{"formula": "TaN", "sg": "P-6m2", "case": "cleavage through a sheet of C on N sites in the (10-10) plane, WC-type structure, 2.95 C per nm² or 1 per 4 primitive cells of the plane, neutral cell, cut between atomic planes 1.70 Å apart, with N outermost on one side and Ta on the other", "xc": "DFT (r2SCAN)", "remark": "not checked against measurements; r2SCAN probably overstates the clean faces' magnetism; the guest affects this cut only indirectly", "change in unrelaxed cleavage energy per C atom with respect to the pristine crystal [eV]": -0.69, "σ_max of the rigid traction–separation curve [GPa]": 56.8, "relative change in peak traction with respect to the pure crystal [%]": -9.7}